[optB88-vdW//rev-vdW-DF2] the reaction Sc(N(CH3)2)3* + H* → Sc(N(CH3)2)2* + HN(CH3)2* on Sc/Si-terminated ScSi(010) (axes c < a < b) (remark: this method puts whole depositions too far uphill): reaction energy (each species adsorbed separately) = 1.28 eV
[optB88-vdW//rev-vdW-DF2] H abstraction from SiH(CH3)3* forming Si(CH3)3* and H* on Ir(111) functionalized with 3.1 acac per nm², 1.61 nm² cell, acac: acetylacetonate (remark: the same calculation in rev-vdW-DF2 missed its lab check on clean surfaces' barriers; the layer has a lower arrangement that the search missed; the barrier may be too high, as the path starts above the reactants' lowest state; the layer rearranges into a higher form than its reference, and a lower one may exist; the search may have missed a lower arrangement of the layer; the clean surface's value is doubtful; the clean surface's cell may differ in width): energy of the transition state less that on the clean surface, both relative to the gas = 1.14 eV